First-principles data

compound & space group & method & result \\
\hline
Bi$_{3}$ScSe$_{6}$ & P2$_{1}$/m, no. 11 & r2SCAN+rVV10 & electron DOS effective mass 0.85 m0; effective density of states at the conduction band edge at room temperature 2e+19 cm^-3; energy of the next conduction band above the lowest one 0.31 eV; valence-band hole effective mass 0.95 m0; valence-band density-of-states effective mass 1.0 m0; effective valence band density of states (300 K) 2.6e+19 cm^-3 \\
Ca$_{4}$Al$_{6}$O$_{12}$Te & I$\bar{4}$3m, no. 217 & r2SCAN meta-GGA & electron DOS effective mass 0.40 m0; effective density of states at the conduction band edge at room temperature 6.3e+18 cm^-3; energy of the next conduction band above the lowest one 1.57 eV; valence-band hole effective mass 18 m0; valence-band density-of-states effective mass 28 m0; effective valence band density of states (300 K) 3.7e+21 cm^-3 \\
K$_{5}$CmMo$_{4}$O$_{16}$ & P2/m, no. 10 & r2SCAN meta-GGA & electron DOS effective mass 4.7 m0; effective density of states at the conduction band edge at room temperature 2.5e+20 cm^-3; energy offset of the next same-spin conduction band 0.02 eV; energy separation to the opposite-spin conduction band minimum 0.08 eV; valence-band hole effective mass 26 m0; valence-band density-of-states effective mass 8.7 m0 \\
Sr2CuO2Cl2 & I4/mmm & r2SCAN meta-GGA & electron DOS effective mass 2.5 m0; effective density of states at the conduction band edge at room temperature 1e+20 cm^-3; energy offset of the next same-spin conduction band 4.02 eV; valence-band hole effective mass 0.58 m0; valence-band density-of-states effective mass 2.4 m0; effective valence band density of states (300 K) 9.5e+19 cm^-3 \\
Fr$_{2}$NaLuBr$_{6}$ & Fm$\bar{3}$m, no. 225 & r2SCAN+rVV10 & electron DOS effective mass 4.0 m0; effective density of states at the conduction band edge at room temperature 2e+20 cm^-3; energy of the next conduction band above the lowest one 0.00 eV; valence-band hole effective mass 1.9 m0; valence-band density-of-states effective mass 7.3 m0; effective valence band density of states (300 K) 4.9e+20 cm^-3 \\
MnSbS2Cl & Pnma & r2SCAN+rVV10 & electron DOS effective mass 0.97 m0; effective density of states at the conduction band edge at room temperature 2.4e+19 cm^-3; energy offset of the next same-spin conduction band 0.00 eV; valence-band hole effective mass 2.4 m0; valence-band density-of-states effective mass 3.4 m0; effective valence band density of states (300 K) 1.6e+20 cm^-3 \\
LaDy$_{3}$S$_{6}$ & P2$_{1}$/m, no. 11 & r2SCAN meta-GGA & electron DOS effective mass 0.81 m0; effective density of states at the conduction band edge at room temperature 1.8e+19 cm^-3; energy of the next conduction band above the lowest one 0.61 eV; valence-band hole effective mass 0.68 m0; valence-band density-of-states effective mass 0.84 m0; effective valence band density of states (300 K) 1.9e+19 cm^-3 \\
NH$_{4}$In(HPO$_{3}$)$_{2}$ & P6$_{3}$mc, no. 186 & r2SCAN+rVV10 & electron DOS effective mass 0.75 m0; effective density of states at the conduction band edge at room temperature 1.6e+19 cm^-3; energy of the next conduction band above the lowest one 0.03 eV; valence-band hole effective mass 2.4 m0; valence-band density-of-states effective mass 4.3 m0; effective valence band density of states (300 K) 2.3e+20 cm^-3 \\
CePaAsN$_{2}$ & I4mm, no. 107 & r2SCAN meta-GGA & electron DOS effective mass 14 m0; effective density of states at the conduction band edge at room temperature 1.3e+21 cm^-3; energy of the next conduction band above the lowest one 0.00 eV; valence-band hole effective mass 0.64 m0; valence-band density-of-states effective mass 1.7 m0; effective valence band density of states (300 K) 5.4e+19 cm^-3 \\
Rb$_{2}$LiAlSb$_{2}$ & Ibam, no. 72 & r2SCAN+rVV10 & electron DOS effective mass 1.5 m0; effective density of states at the conduction band edge at room temperature 4.7e+19 cm^-3; energy of the next conduction band above the lowest one 0.05 eV; valence-band hole effective mass 1.3 m0; valence-band density-of-states effective mass 3.4 m0; effective valence band density of states (300 K) 1.6e+20 cm^-3 \\
CsLiUBr6 & P-31c & r2SCAN+U & electron DOS effective mass 13 m0; effective density of states at the conduction band edge at room temperature 1.2e+21 cm^-3; energy offset of the next same-spin conduction band 0.00 eV; energy separation to the opposite-spin conduction band minimum 1.01 eV; valence-band hole effective mass 18 m0; valence-band density-of-states effective mass 11 m0 \\
KZnPuO$_{5}$ & C2/c, no. 15 & r2SCAN meta-GGA & electron DOS effective mass 2.7 m0; effective density of states at the conduction band edge at room temperature 1.1e+20 cm^-3; energy offset of the next same-spin conduction band 0.14 eV; valence-band hole effective mass 2.6 m0; valence-band density-of-states effective mass 3.1 m0; effective valence band density of states (300 K) 1.3e+20 cm^-3 \\
La$_{6}$RhGe$_{2}$S$_{14}$ & P1, no. 1 & r2SCAN meta-GGA & electron DOS effective mass 1.5 m0; effective density of states at the conduction band edge at room temperature 4.7e+19 cm^-3; energy offset of the next same-spin conduction band 0.57 eV; energy separation to the opposite-spin conduction band minimum 0.19 eV; valence-band hole effective mass 5.6 m0; valence-band density-of-states effective mass 3.0 m0 \\
C$_{7}$H$_{4}$N$_{2}$O$_{2}$ & P2$_{1}$2$_{1}$2$_{1}$, no. 19 & r2SCAN+rVV10 & electron DOS effective mass 6.8 m0; effective density of states at the conduction band edge at room temperature 4.4e+20 cm^-3; energy of the next conduction band above the lowest one 0.00 eV; valence-band hole effective mass 7.4 m0; valence-band density-of-states effective mass 14 m0; effective valence band density of states (300 K) 1.3e+21 cm^-3 \\
BaPbP$_{2}$O$_{7}$ & Pnma, no. 62 & r2SCAN meta-GGA & electron DOS effective mass 3.6 m0; effective density of states at the conduction band edge at room temperature 1.7e+20 cm^-3; energy of the next conduction band above the lowest one 0.00 eV; valence-band hole effective mass 5.8 m0; valence-band density-of-states effective mass 6.6 m0; effective valence band density of states (300 K) 4.3e+20 cm^-3 \\
KAgHfF$_{6}$ & P312, no. 149 & r2SCAN meta-GGA & electron DOS effective mass 0.71 m0; effective density of states at the conduction band edge at room temperature 1.5e+19 cm^-3; energy of the next conduction band above the lowest one 2.13 eV; valence-band density-of-states effective mass 41 m0; effective valence band density of states (300 K) 6.6e+21 cm^-3; ΔE(VB1–VB2) 0.00 eV \\